{"compound": "Ca4ZnTa3N8", "space_group": "R-3m, rhombohedral", "method": "DFT-r2SCAN", "unscreened Drude plasma energy [eV]": 3.34, "minimum Drude plasma frequency over polarization directions [eV]": 3.09, "lowest plasmon energy [eV]": 1.12, "transparency bandwidth above the plasmon resonance [eV]": 0.11, "solar-weighted absorptance of an optically thick sample [%]": 69, "visible light transmittance of a 10 nm film [%]": 69}